DFT results

1. orthorhombic ordered Ba₀.₅Sr₀.₅Hf₀.₅Ti₀.₅O₃ (Pmm2): r2SCAN+D3(BJ) (remark: doubtful: the cell and its end members may not have kept one structure) energy of mixing ΔE_mix (reference states: BaSrTi₂O₆ and BaSrHf₂O₆, both in space group Cm) 7.000 meV per atom